Simulation summary

Task: estimate the TPSS result for Heusler MnNi$_{2}$Sn (No. 225).
Answer: DOS within ~0.2 eV of E$_{F}$ 0.619 states/eV per atom, ⟨v$_{F}$⟩ 4.715 10⁵ m/s, spin polarization near the Fermi level -24.91 % and maximum site-projected spin moment 3.655 Bohr magnetons

Task: estimate the r2SCAN meta-GGA result for cubic elemental rubidium (Rb) (No. 229).
Answer: DOS within ~0.2 eV of E$_{F}$ 0.817 states/eV per atom, ⟨v$_{F}$⟩ 8.152 10⁵ m/s, Drude plasma energy ħω_p averaged over directions 3.882 eV and bulk resistivity × MFP, directional mean 25.64 10⁻¹⁶ Ω m²
When it is measured, the plasma energy is 3.65 eV (from optical plasma edge, core polarisation neglected).

Task: estimate the PW91 result for cubic Mo$_{3}$Pt (No. 221).
Answer: DOS within ~0.2 eV of E$_{F}$ 0.875 states/eV per atom, Hill shear modulus 114.9 GPa, E$_{VRH}$ 300.4 GPa, elastic stiffness constant C$_{11}$ 345.9 GPa, elastic stiffness constant C$_{12}$ 216.9 GPa and elastic stiffness constant C$_{44}$ 169.0 GPa

Q: What does DFT (PBEsol) give for hexagonal dinickel germanide (Ni$_{2}$Ge) (No. 194)?
A: The DOS within ~0.2 eV of E$_{F}$ is 0.603 states/eV per atom.

Task: estimate the r2SCAN meta-GGA result for orthorhombic Sr$_{4}$Al$_{2}$PN (No. 38) (in the unit cell of Sr$_{4}$In$_{2}$PN) (remark: doubtful: the average over energy may be far from the value at the Fermi level itself, and can even change the other way).
Answer: DOS within ~0.2 eV of E$_{F}$ 0.460 states/eV per atom

Task: estimate the r2SCAN meta-GGA result for monoclinic Ag$_{2}$AuSn (No. 6).
Answer: DOS within ~0.2 eV of E$_{F}$ 0.275 states/eV per atom

Q: What does DFT (PBE) give for NiAs-type vanadium monophosphide?
A: The DOS within ~0.2 eV of E$_{F}$ is 0.645 states/eV per atom, the Drude plasma energy ħω_p averaged over directions is 3.107 eV, the Drude plasma frequency for light polarized in the basal plane is 2.902 eV, the c-axis Drude plasma frequency is 3.482 eV, the bulk resistivity × MFP, directional mean is 14.79 10⁻¹⁶ Ω m² and the in-plane ρ$_{0}$ × λ (⊥ c) is 16.04 10⁻¹⁶ Ω m².

Task: estimate the DFT (PBE) result for trigonal Ta$_{2}$TiC$_{3}$ (No. 164) (uniaxial strain ∥ [0001]: -3.6%, transverse dimensions constant).
Answer: DOS within ~0.2 eV of E$_{F}$ 0.306 states/eV per atom, strain energy 25.49 meV per atom and uniaxial stress (tension positive) -20.88 GPa

Q: What does r2SCAN meta-GGA give for cubic titanium monocarbide (under an applied pressure of 4 GPa)?
A: The DOS within ~0.2 eV of E$_{F}$ is 0.128 states/eV per atom and the melting temperature is 3374 K.
When TiC (NaCl type, Fm-3m) at ambient pressure is measured, the melting point is 3017 °C.

Q: What does PW91 give for SnGe (Pmma) (+1.5% shear strain between [100] and [010]) (remark: doubtful)?
A: The DOS within ~0.2 eV of E$_{F}$ is 0.120 states/eV per atom.

Q: What does r2SCAN meta-GGA give for rhombohedral PtCrO$_{2}$ (No. 166) (remark: not the ground state; doubtful)?
A: The DOS within ~0.2 eV of E$_{F}$ is 0.117 states/eV per atom and the spin polarization near the Fermi level is -0.16 %.

Q: What does DFT (PBE) give for trigonal Hf$_{3}$CN$_{2}$ (No. 164) ([0001] axis strained uniaxially by -1%)?
A: The DOS within ~0.2 eV of E$_{F}$ is 0.258 states/eV per atom.

Task: estimate the DFT (PBE) result for orthorhombic Ir$_{3}$Pt (No. 44).
Answer: DOS within ~0.2 eV of E$_{F}$ 1.382 states/eV per atom and ⟨v$_{F}$⟩ 3.554 10⁵ m/s

Task: estimate the r2SCAN meta-GGA result for hexagonal ordered W$_{0.5}$Mo$_{0.5}$N (No. 194) ([0001] axis strained uniaxially by +1.5%).
Answer: DOS within ~0.2 eV of E$_{F}$ 0.348 states/eV per atom

Task: estimate the revPBE result for Na2Al2SiGe (P4mm).
Answer: DOS within ~0.2 eV of E$_{F}$ 0.151 states/eV per atom

Q: What does LAK give for In2Sb2SeTe5 (Cm) (remark: doubtful)?
A: The DOS within ~0.2 eV of E$_{F}$ is 0.095 states/eV per atom.

Q: What does DFT (PBE) give for zinc-blende GaBi (F-43m) (-2% biaxial strain in the (110) plane)?
A: The DOS within ~0.2 eV of E$_{F}$ is 0.123 states/eV per atom, the strain energy is 5.788 meV per atom and the average in-plane normal stress (+ tensile, − compressive) is -1.396 GPa.

Task: estimate the DFT-LDA result for Pt2Ge (P63/mmc) (remark: doubtful: it relaxed to a cell whose proportions differ from the given one's by over 8%).
Answer: DOS within ~0.2 eV of E$_{F}$ 0.690 states/eV per atom

Q: What does DFT (PBE) give for TiWZn6 (P4/mmm)?
A: The DOS within ~0.2 eV of E$_{F}$ is 0.345 states/eV per atom.

Task: estimate the vdW-DF-cx result for orthorhombic ZrTi$_{2}$VC$_{4}$ (No. 47) (-2.4% (001) biaxial strain).
Answer: DOS within ~0.2 eV of E$_{F}$ 0.299 states/eV per atom, strain energy 22.06 meV per atom and average in-plane normal stress (+ tensile, − compressive) -14.75 GPa

Task: estimate the DFT-LDA result for monoclinic WReSnSe$_{6}$ (No. 8) (+2% (001) biaxial strain, out-of-plane dimension fixed) (remark: doubtful).
Answer: DOS within ~0.2 eV of E$_{F}$ 0.357 states/eV per atom

Q: What does DFT (PBEsol) give for orthorhombic VNbS$_{4}$ (No. 65)?
A: The DOS within ~0.2 eV of E$_{F}$ is 0.647 states/eV per atom.

Q: What does TPSS give for collapsed tetragonal calcium iron arsenide (-0.8% (110) biaxial strain)?
A: The DOS within ~0.2 eV of E$_{F}$ is 0.486 states/eV per atom, the strain energy is 1.357 meV per atom and the average in-plane normal stress (+ tensile, − compressive) is -1.619 GPa.

Q: What does r²SCAN+SOC give for orthorhombic ThOs$_{2}$B$_{2}$ (No. 70) (+1.5% (010) biaxial strain, out-of-plane dimension fixed)?
A: The DOS within ~0.2 eV of E$_{F}$ is 0.294 states/eV per atom.

Q: What does r2SCAN meta-GGA give for a two-dimensional (2D) nanosheet of GeIn$_{2}$Te$_{4}$ (under an in-plane biaxial strain of -0.75%)?
A: The DOS within ~0.2 eV of E$_{F}$ is 0.185 states/eV per atom, the strain energy is 0.987 meV per atom and the mean in-plane stress (σ$_{xx}$ + σ$_{yy}$)/2 (negative in compression) is -0.929 N/m.

Task: estimate the r2SCAN meta-GGA result for MnFe3B4 (Pm) (+2% biaxial strain in the (001) plane).
Answer: DOS within ~0.2 eV of E$_{F}$ 0.545 states/eV per atom, spin polarization near the Fermi level -17.12 % and maximum site-projected spin moment 2.369 Bohr magnetons

Q: What does DFT (PBE) give for tetragonal LuPd$_{2}$ (No. 139)?
A: The DOS within ~0.2 eV of E$_{F}$ is 0.587 states/eV per atom, the Drude plasma energy ħω_p averaged over directions is 4.507 eV, the Drude plasma frequency for light polarized in the basal plane is 4.275 eV, the c-axis Drude plasma frequency is 4.938 eV, the bulk resistivity × MFP, directional mean is 12.74 10⁻¹⁶ Ω m² and the in-plane ρ$_{0}$ × λ (⊥ c) is 14.13 10⁻¹⁶ Ω m².

Task: estimate the DFT (PBE) result for tetragonal MgSnSTe (No. 123) (under an applied pressure of 1.5 GPa) (remark: doubtful).
Answer: DOS within ~0.2 eV of E$_{F}$ 0.100 states/eV per atom

Task: estimate the r²SCAN+rVV10 result for β-molybdenum digermanide (+1% (001) biaxial strain, out-of-plane dimension fixed).
Answer: DOS within ~0.2 eV of E$_{F}$ 0.177 states/eV per atom and ⟨v$_{F}$⟩ 3.948 10⁵ m/s

Task: estimate the PBE+D3(BJ) result for hexagonal WAsBr (No. 187) (under an applied pressure of 3 GPa).
Answer: DOS within ~0.2 eV of E$_{F}$ 0.723 states/eV per atom

Task: estimate the DFT (PBEsol) result for B2 HfOs.
Answer: DOS within ~0.2 eV of E$_{F}$ 0.144 states/eV per atom, Hill shear modulus 126.8 GPa, E$_{VRH}$ 324.6 GPa, elastic stiffness constant C$_{11}$ 444.3 GPa, elastic stiffness constant C$_{12}$ 146.2 GPa and elastic stiffness constant C$_{44}$ 113.8 GPa

Task: estimate the DFT (PBEsol) result for tetragonal Al$_{2}$Cu (No. 123).
Answer: DOS within ~0.2 eV of E$_{F}$ 0.299 states/eV per atom and relative total energy (Fm$\bar{3}$m phase taken as zero) 150.0 meV per atom